Crystal  Space group  Functional  Remark  Conduction-band effective mass [m_0]
Cu2SrO4  I41/a  HSE  -  3.24
CsHTe3  P21  r²SCAN  doubtful  0.58
Bi2K2O5  P1  EV93  -  2.22
MgAgRbCl4  I4mm  OFR2  -  0.55
Zn3PbSe2Te2  Amm2  BLYP  -  0.29
MgTiO3  C2/m  GGA-PBEsol  doubtful  1.57
LaSi2TaO8  I-4  r2SCAN-L  doubtful  3.89
RhNaRb2I4Br2  C2/m  r²SCAN  doubtful  0.97
AgLi5H4At2  C222  GGA-PBEsol  -  0.64
Cu2ZnI4  I-42m  r²SCAN  -  0.27
PdHfBa2O6  Fm-3m  GGA-PBEsol  doubtful  0.42
K2TlAsI6  R3  r²SCAN  -  0.36
RbScTe2  R-3m  LDA  -  0.52
KNa2At3  P-3m1  r²SCAN  -  0.23
BeMgCd2S2Se2  Pm  r²SCAN  -  0.21
Ba2RbO6At  R-3  r²SCAN  -  0.76
AlZnSiN3  P21  r2SCAN+rVV10  -  0.33
W2Ta2O11  R-3m  GGA-PBEsol  -  0.66
Ba2SrSnSe3S  Pm  HSE  doubtful  0.44
MgKRbGeO4  I-4  r2SCAN+D3(BJ)-ATM  -  0.41
TlLaS2  R3m  r²SCAN  -  1.99
ordered Sc0.25In0.375Ga0.375N  P3m1  r²SCAN  -  0.20
AgRbS  P63/mmc  vdW-DF3-opt2  -  0.07
Rb2CaI3Cl  Immm  GGA-PBEsol  -  0.34
BiHgOTe  C2  TASK  -  0.35
Li6Cl2IBr3  P1  r²SCAN  -  0.43
B2NP  I-42d  AM05  -  0.33
GaBrI2  C2/m  r²SCAN  -  0.75
CsIBr2  R-3m  r²SCAN  -  0.88
Cs2Te5  C2/m  vdW-DF3-opt1  -  0.28
Hf3SSe5  P3m1  rev-vdW-DF2  -  0.51
TaK2SBr5  I4mm  r2SCAN+rVV10  doubtful  1.06